GaPdNb in I4mm, (110) surface plane, film 6.1 angstroms in thickness / r2SCAN / work function 4.28 eV
Cu<sub>3</sub>Mg<sub>2</sub>P in P6<sub>3</sub>/mmc, (10-10) surface plane, film 4.3 angstroms in thickness / r2SCAN / work function 3.80 eV
TiTaSb in I4/mmm, (001) surface, 7.1 Å film / BEEF-vdW / work function 3.72 eV
Cu<sub>2</sub>NiCo in R3m, (11-20) surface plane, film 7.4 angstroms in thickness / SOGGA / work function 4.40 eV
Cu<sub>2</sub>Pd<sub>3</sub> in P4/mmm, (101) surface plane, film 10.8 angstroms in thickness / optB88-vdW / work function 5.01 eV
AgIn, (100) film, about 13 Å thick (on the ordered crystal's own axes), with Bi for the outermost In / HSE12s / work function 4.23 eV
U2RuC2 in I4/mmm, (001) surface, 12.3 Å film / LDA (remark: doubtful) / work function 3.48 eV
Ag<sub>6</sub>Sr<sub>2</sub>Ba in P6/mmm, (10-10) surface plane, film 21.4 angstroms in thickness / PBEsol / work function 3.38 eV
Al<sub>3</sub>NiPt<sub>2</sub>Hf<sub>3</sub> in P-62m, (10-10) surface plane, film 18.3 angstroms in thickness / LDA / work function 3.87 eV
SrMgAu2Ga2 in P-3m1, (10-10) surface, 11.6 Å film / r2SCAN+SOC / work function 4.35 eV
ZnAu<sub>4</sub>Mg<sub>3</sub> in P4/mmm, (110) surface plane, film 11.5 angstroms in thickness / HSE06 / work function 4.28 eV
Pt4Ag in C2/m, (110) surface, 7.8 Å film / PBEsol / work function 5.36 eV